When an O atom (bonded to 1 H at 0.97 Å, 1 Ga at 1.95 Å, 1 Hf at 2.25 Å and 1 In at 2.29 Å; bonded to the added H; 2.0 Å into the amorphous InGa3Zn2O8 from the interface) at a Ga vacancy with added 3 H (charge 0; 2.5 Å into the amorphous InGa3Zn2O8 from the interface) in a stack of amorphous HfO₂ film on amorphous InGa₃Zn₂O₈ is calculated with PBEsol ΔSCF on HSE06 geometries (remark: atoms' shifts narrowly missed their lab check; one small model of the interface), the oxygen 1s binding energy minus its average over the interior of the amorphous InGa₃Zn₂O₈ lacking the defect is 1.02 eV, the O 1s binding energy shift due to initial-state effects, relative to the line averaged over the interior of the amorphous InGa₃Zn₂O₈ before the defect is introduced is 0.31 eV and the final-state term in ΔEB(O 1s), taking the interior mean of the defect-free amorphous InGa₃Zn₂O₈ as zero is 0.71 eV.
We ran rev-vdW-DF2 on CH₂CHCHCH₂-precovered Ru(0001) (1.9 CH₂CHCHCH₂ per nm²) with adsorbed Ru(CH₂CHCHCH₂)(CO)₃ (slab cell with a surface area of 1.59 nm²) (remark: a ligand is bound by another atom than usual) and found that its Bader charge on the adsorbate (net) is -1.38 e, its work function shift upon adsorption is 0.20 eV and its highest harmonic vibrational frequency of the adsorbate is 3109 cm⁻¹.
When an O atom (bonded to 1 In and 2 Ga at 1.85 to 2.25 Å) in amorphous mixed oxide of indium, gallium and zinc in the atomic proportions 2:3:1 (defect-free quenched configuration #6) is calculated with HSE06 on r²SCAN geometries (remark: such values missed their lab check; a learned potential made the glass), the ¹⁷O C_Q is 4.28 MHz.
We ran r²SCAN ΔSCF on r²SCAN+rVV10 geometries on an O atom (in C8H21HfO4; bonded to C and Hf; one of 3 alike) of reacted Hf(OEt)4 (turned into C8H21HfO4 (with H from the slab, on O)) on α-cristobalite SiO₂(101) surface with 4.9 single silanol groups per nm² (adsorbate coverage of 0.61 per nm²) (remark: not checked against measurements; other products may be lower) and found that its core-level O 1s binding-energy shift (relative to O bonded to C and Hf in gaseous Hf(OEt)4, a mean over 4 such atoms) is -0.46 eV, its initial-state part of the O 1s shift (relative to O bonded to C and Hf in gaseous Hf(OEt)4, a mean over 4 such atoms) is 0.14 eV and its final-state (screening) part of the O 1s shift (relative to O bonded to C and Hf in gaseous Hf(OEt)4, a mean over 4 such atoms) is -0.60 eV.
When an O atom (bonded to 1 H at 0.99 Å and 2 In at 2.26 to 2.30 Å; bonded to the added H; 4.5 Å into the bixbyite In2O3 from the interface) at Mg on In's site with added H (charge 0; 3.8 Å into the bixbyite In2O3 from the interface) in a stack of amorphous Al₂O₃ layer on a bixbyite-structured In₂O₃(001) substrate is calculated with HSE06 ΔSCF (remark: atoms' shifts narrowly missed their lab check; one small model of the interface), the O 1s binding energy shift with respect to the same atom without the defect is 1.54 eV.
When gaseous SiMe(SiH3) (name: methyl(silyl)silicon) is calculated with binary-encounter-Bethe (BEB) theory on G0W0 levels//ωB97X-D3(BJ) (remark: not checked against measurements), the kiz (Maxwellian, Te = 2 eV) is 7.1e-16 m³/s, the kiz (Maxwellian, Te = 3 eV) is 4.5e-15 m³/s, the kiz (Maxwellian, Te = 5 eV) is 2.4e-14 m³/s and the kiz (Maxwellian, Te = 10 eV) is 1.1e-13 m³/s.
We ran PBEsol ΔSCF on r²SCAN+rVV10 geometries on an O atom (in HO3Ru; bonded to Ru, and to Ge of the surface) of reacted RuO4 (split into GeHO3Ru (with GeH from the slab, on Ge) and O (on Ge)) on Ge(100)-(2×1), with one H on each dimer atom (coverage 0.78 per nm²) (remark: not checked against measurements; other products may be lower; less sure, as electrons probably drifted into a level that the hole pulls down) and found that its O 1s binding energy minus that of O bonded to Ru in gaseous RuO₄ is -5.29 eV.
We ran PBEsol on the band of the symmetric Si-C stretch of CH3 bonded to Si (one mode per cell) at the reacting site before the step O-H* + O-SiMe2(NMe2)* → (O)2SiMe2* + HNMe2 (earlier: SiMe2(NMe2)2 binds at O-H and loses NMe2 as HNMe2) on hydroxylated α-Al₂O₃(0001) surface with 15.3 bridging OH groups per nm² (1.4 nm² per periodic cell) and found that its average length of the bonds undergoing the stretching vibration is 1.877 Å.